HSE03 predicts that Cl2 I1 Li1 (space group R-3m) (remark: doubtful) has a directionally averaged hole effective mass (harmonic mean) of 2.085 m0.
PET-OMAD-S (machine-learned potential) gives rock-salt SrO (+1% uniaxial strain along [110]) a strain energy per atom of 0.694 meV/atom and a stress along the uniaxial loading direction (positive for tension) of 1.332 GPa.
HSE06 gives Al2 Cu1 Ti3 (space group P4/mmm) a C33 of 158.8 GPa, a C44 of 92.96 GPa, a Poisson's ratio (Hill) of 0.312, a polycrystalline longitudinal elastic wave velocity v_l of 6.457 km s⁻¹, a v_t (polycrystal) of 3.373 km s⁻¹ and an elastic Debye temperature θ_D of 451.6 K.
optPBE-vdW predicts that ordered Cd0.4Hg0.6S0.2Te0.8 (space group R3m) has an E_f of -0.2 eV per atom.